Q: What does transition-state theory on PBEsol give for an isolated Sb adatom on H-passivated Si(111) with one H per top-layer Si atom (remark: the same calculation in r2SCAN+rVV10 missed its lab check on barriers; it has partly or wholly broken a bond of the surface; the prefactor is assumed, and may be tenfold off)?
A: The rate per path of hopping in the easiest direction (25 °C) is 4.8e-08 s⁻¹, the rate per path of hopping in the easiest direction (100 °C) is 0.00066 s⁻¹, the rate per path of hopping in the easiest direction (250 °C) is 37 s⁻¹ and the rate per path of hopping in the easiest direction (400 °C) is 17000 s⁻¹.